First-principles data

SCAN+rVV10 predicts that hexagonal Co3Cu (No. 194) has a spin polarization ratio near the Fermi energy of -60.90 % and a maximum site-projected spin moment of 1.903 μ_B.